Q: What does DFT-r2SCAN give for interstitial He in TaN in P-62m (most stable site, He next to 4 Ta and 6 N)?
A: The shortest He-Ta distance is 1.97 Å, the shortest He-N distance is 2.26 Å and the distance of He from the nearest ideal Ta site is 1.80 Å.